Relaxed structures from a DFT study of CoCl2 adsorbed on Co/Si-terminated CoSi(100) precovered with 13.7 Si per nm²

They can include metastable forms and reference structures, such as a clean host or a free molecule. Learned potentials proposed many of the starting structures, and made any amorphous part.

A slab (Cl2Co49Si64), relaxed in rev-vdW-DF2 with the first 48 atoms held:
115
Lattice="12.4992 0 0 -3.1248 9.3744 0 0 0 25" pbc="T T F"
Co 0 2.219 6
Co 6.25 2.219 6
Co 3.125 5.344 6
Co 9.374 5.344 6
Co 0 8.469 6
Co 6.25 8.469 6
Si 0.983 0 6.055
Si 7.232 0 6.055
Si 4.107 3.125 6.055
Si 10.357 3.125 6.055
Si 0.983 6.25 6.055
Si 7.232 6.25 6.055
Si 4.687 0.58 6.874
Si 10.937 0.58 6.874
Co 2.468 1.562 6.929
Co 8.718 1.562 6.929
Si 1.562 3.704 6.874
Si 7.812 3.704 6.874
Co -0.657 4.687 6.929
Co 5.593 4.687 6.929
Si -1.562 6.829 6.874
Si 4.687 6.829 6.874
Co 2.468 7.812 6.929
Co 8.718 7.812 6.929
Co 4.687 2.468 8.21
Co 10.937 2.468 8.21
Co 1.562 5.593 8.21
Co 7.812 5.593 8.21
Co -1.562 8.718 8.21
Co 4.687 8.718 8.21
Si 0.58 1.562 8.264
Si 6.829 1.562 8.264
Si 3.704 4.687 8.264
Si 9.954 4.687 8.264
Si 0.58 7.812 8.264
Si 6.829 7.812 8.264
Co 5.344 0 9.139
Co 11.594 0 9.139
Si 3.125 0.983 9.084
Si 9.374 0.983 9.084
Co 2.219 3.125 9.139
Co 8.469 3.125 9.139
Si 0 4.107 9.084
Si 6.25 4.107 9.084
Co -0.906 6.25 9.139
Co 5.344 6.25 9.139
Si 3.125 7.232 9.084
Si 9.374 7.232 9.084
Co 0.01 2.23 10.409
Co 6.269 2.219 10.399
Co 3.106 5.333 10.437
Co 9.378 5.336 10.443
Co 6.253 8.447 10.419
Co -0.004 8.462 10.44
Si 0.99 0.02 10.513
Si 7.236 0.015 10.477
Si 4.115 3.126 10.454
Si 10.363 3.145 10.481
Si 0.975 6.249 10.504
Si 7.244 6.23 10.471
Si 4.697 0.568 11.265
Si 10.932 0.589 11.257
Si 1.543 3.714 11.311
Si 7.813 3.665 11.308
Co 5.628 4.699 11.337
Si 4.674 6.831 11.288
Si -1.564 6.862 11.304
Co 2.481 7.788 11.349
Co 8.761 7.802 11.3
Co 2.428 1.599 11.377
Co 8.693 1.568 11.363
Co -0.635 4.712 11.366
Co 4.703 2.449 12.536
Co 10.951 2.474 12.577
Si 3.758 4.615 12.619
Co 4.718 8.716 12.64
Co 7.799 5.459 12.671
Si 6.876 7.723 12.657
Si 0.58 1.627 12.843
Si 9.975 4.628 12.773
Co 1.56 5.521 12.75
Si 0.611 7.769 12.791
Co -1.53 8.788 12.752
Si 6.842 1.563 12.85
Co 8.458 9.281 13.405
Si 9.482 0.93 13.462
Si 3.228 0.956 13.452
Co 5.333 6.248 13.546
Co -0.988 6.291 13.508
Si 9.309 7.132 13.46
Co 2.196 9.311 13.473
Si 6.162 3.951 13.588
Si -0.072 4.071 13.618
Si 3.118 7.239 13.557
Co 2.274 3.132 13.772
Co 8.449 3.072 13.762
Si 2.652 5.138 14.777
Si 5.521 8.148 14.797
Si 8.294 5.255 14.96
Si 0.477 0.103 15.148
Si -0.898 7.885 15.165
Si 3.352 9.125 15.49
Si -1.897 5.763 15.625
Si 1.015 9.313 15.557
Si 7.427 9.334 15.552
Si 7.385 1.984 15.666
Si 3.424 2.248 15.673
Si 9.689 2.203 15.657
Si 1.121 2.34 15.748
Si 5.965 5.551 15.727
Co 3.905 6.772 15.674
Si 5.509 3.329 15.949
Si -0.893 3.616 15.859
Cl 1.94 5.927 16.741
Cl 5.506 6.589 17.62

A slab (Cl2Co49Si64), relaxed in rev-vdW-DF2 with the first 48 atoms held:
115
Lattice="12.4992 0 0 -3.1248 9.3744 0 0 0 25" pbc="T T F"
Co 0 2.219 6
Co 6.25 2.219 6
Co 3.125 5.344 6
Co 9.374 5.344 6
Co 0 8.469 6
Co 6.25 8.469 6
Si 0.983 0 6.055
Si 7.232 0 6.055
Si 4.107 3.125 6.055
Si 10.357 3.125 6.055
Si 0.983 6.25 6.055
Si 7.232 6.25 6.055
Si 4.687 0.58 6.874
Si 10.937 0.58 6.874
Co 2.468 1.562 6.929
Co 8.718 1.562 6.929
Si 1.562 3.704 6.874
Si 7.812 3.704 6.874
Co -0.657 4.687 6.929
Co 5.593 4.687 6.929
Si -1.562 6.829 6.874
Si 4.687 6.829 6.874
Co 2.468 7.812 6.929
Co 8.718 7.812 6.929
Co 4.687 2.468 8.21
Co 10.937 2.468 8.21
Co 1.562 5.593 8.21
Co 7.812 5.593 8.21
Co -1.562 8.718 8.21
Co 4.687 8.718 8.21
Si 0.58 1.562 8.264
Si 6.829 1.562 8.264
Si 3.704 4.687 8.264
Si 9.954 4.687 8.264
Si 0.58 7.812 8.264
Si 6.829 7.812 8.264
Co 5.344 0 9.139
Co 11.594 0 9.139
Si 3.125 0.983 9.084
Si 9.374 0.983 9.084
Co 2.219 3.125 9.139
Co 8.469 3.125 9.139
Si 0 4.107 9.084
Si 6.25 4.107 9.084
Co -0.906 6.25 9.139
Co 5.344 6.25 9.139
Si 3.125 7.232 9.084
Si 9.374 7.232 9.084
Co 0.004 2.216 10.403
Co 6.253 2.209 10.433
Co 9.382 5.329 10.418
Co 3.126 5.353 10.424
Co 0.004 8.465 10.435
Co 6.237 8.457 10.434
Si 0.98 0.004 10.494
Si 7.235 0.005 10.516
Si 4.12 3.124 10.476
Si 10.361 3.128 10.485
Si 7.235 6.239 10.476
Si 0.982 6.259 10.487
Si 4.704 0.577 11.297
Si 10.938 0.585 11.263
Co 2.459 1.579 11.312
Si 1.545 3.703 11.273
Si 7.815 3.685 11.299
Co -0.641 4.693 11.339
Co 5.613 4.688 11.348
Si -1.571 6.833 11.284
Si 4.695 6.854 11.309
Co 8.727 7.788 11.304
Co 8.699 1.57 11.376
Co 2.493 7.818 11.355
Co 10.955 2.463 12.601
Si 3.735 4.683 12.639
Co 1.543 5.529 12.64
Co 7.86 5.511 12.627
Co 4.734 2.455 12.676
Co -1.541 8.721 12.666
Si 0.581 1.609 12.798
Si 6.86 1.599 12.832
Si 10.008 4.63 12.752
Si 0.607 7.743 12.767
Si 6.854 7.758 12.75
Co 4.725 8.762 12.762
Si 3.113 0.909 13.365
Co 8.498 9.273 13.402
Si 9.5 0.907 13.473
Co -0.96 6.261 13.482
Si 9.349 7.139 13.472
Si 3.1 7.167 13.499
Co 2.219 3.142 13.561
Si -0.017 4.079 13.597
Si 6.254 4.081 13.573
Co 5.301 6.262 13.563
Co 2.196 9.268 13.593
Co 8.47 3.122 13.728
Si 4.043 2.823 14.848
Si 2.666 5.176 14.863
Si 8.461 5.231 14.933
Si 7.021 0.019 15.045
Si 0.553 0.053 15.145
Si -0.914 7.728 15.253
Si 5.581 7.771 15.288
Si 0.953 9.247 15.492
Si 7.489 9.284 15.527
Si 9.881 2.229 15.569
Si -1.715 5.533 15.611
Si 1.693 2.142 15.682
Si 6.205 5.526 15.72
Si 7.566 2.236 15.767
Si -0.55 3.456 15.858
Si 5.592 3.405 16.502
Co 3.736 1.722 16.702
Cl 1.767 9.245 17.604
Cl 4.597 3.221 18.431

A slab (Cl2Co49Si64, net moment 0.9 μB), relaxed in rev-vdW-DF2 with the first 48 atoms held:
115
Lattice="12.4992 0 0 -3.1248 9.3744 0 0 0 25" pbc="T T F"
Co 0 2.219 6
Co 6.25 2.219 6
Co 3.125 5.344 6
Co 9.374 5.344 6
Co 0 8.469 6
Co 6.25 8.469 6
Si 0.983 0 6.055
Si 7.232 0 6.055
Si 4.107 3.125 6.055
Si 10.357 3.125 6.055
Si 0.983 6.25 6.055
Si 7.232 6.25 6.055
Si 4.687 0.58 6.874
Si 10.937 0.58 6.874
Co 2.468 1.562 6.929
Co 8.718 1.562 6.929
Si 1.562 3.704 6.874
Si 7.812 3.704 6.874
Co -0.657 4.687 6.929
Co 5.593 4.687 6.929
Si -1.562 6.829 6.874
Si 4.687 6.829 6.874
Co 2.468 7.812 6.929
Co 8.718 7.812 6.929
Co 4.687 2.468 8.21
Co 10.937 2.468 8.21
Co 1.562 5.593 8.21
Co 7.812 5.593 8.21
Co -1.562 8.718 8.21
Co 4.687 8.718 8.21
Si 0.58 1.562 8.264
Si 6.829 1.562 8.264
Si 3.704 4.687 8.264
Si 9.954 4.687 8.264
Si 0.58 7.812 8.264
Si 6.829 7.812 8.264
Co 5.344 0 9.139
Co 11.594 0 9.139
Si 3.125 0.983 9.084
Si 9.374 0.983 9.084
Co 2.219 3.125 9.139
Co 8.469 3.125 9.139
Si 0 4.107 9.084
Si 6.25 4.107 9.084
Co -0.906 6.25 9.139
Co 5.344 6.25 9.139
Si 3.125 7.232 9.084
Si 9.374 7.232 9.084
Co 0.003 2.214 10.418
Co 6.264 2.218 10.415
Co 3.125 5.332 10.435
Co 9.374 5.34 10.425
Co -0.005 8.461 10.432
Co 6.248 8.458 10.429
Si 0.986 0.006 10.508
Si 7.237 0.01 10.492
Si 4.115 3.124 10.473
Si 10.365 3.128 10.477
Si 0.982 6.245 10.479
Si 7.234 6.248 10.476
Si 4.69 0.585 11.265
Si 10.945 0.586 11.276
Si 1.551 3.686 11.301
Si 7.805 3.691 11.296
Co -0.646 4.691 11.342
Co 5.604 4.696 11.348
Si -1.563 6.849 11.296
Si 4.681 6.838 11.291
Co 2.487 7.809 11.305
Co 8.746 7.802 11.326
Co 2.447 1.567 11.37
Co 8.712 1.578 11.361
Co 4.716 2.463 12.595
Co 10.979 2.475 12.647
Co 1.534 5.52 12.635
Co 7.823 5.512 12.645
Si 3.733 4.624 12.684
Si 9.986 4.693 12.692
Si 0.618 7.759 12.739
Si 6.849 7.753 12.716
Co -1.52 8.733 12.745
Co 4.703 8.721 12.684
Si 0.604 1.581 12.834
Si 6.842 1.589 12.781
Si 9.417 0.86 13.431
Co 2.228 9.291 13.449
Co 8.468 9.282 13.448
Si 3.238 0.916 13.456
Co -0.941 6.252 13.52
Si 3.084 7.193 13.467
Si 9.325 7.151 13.499
Si -0.015 4.09 13.612
Si 6.195 4.082 13.56
Co 5.297 6.297 13.558
Co 2.226 3.107 13.675
Co 8.473 3.158 13.732
Si 10.406 2.723 14.848
Si 2.755 5.251 14.831
Si 8.41 5.236 14.951
Si -0.876 7.926 15.132
Si 5.446 7.912 15.175
Si 0.433 0.132 15.262
Si 3.552 9.357 15.275
Si 10.478 0.046 15.524
Si 3.449 2.233 15.608
Si 7.46 2.215 15.565
Si -1.738 5.689 15.617
Si 1.121 9.294 15.551
Si 1.165 2.413 15.659
Si 5.46 3.444 15.829
Si 6.136 5.664 15.767
Si -0.535 3.819 16.474
Co 10.729 1.876 16.824
Cl 8.502 2.235 17.515
Cl -0.88 3.081 18.573
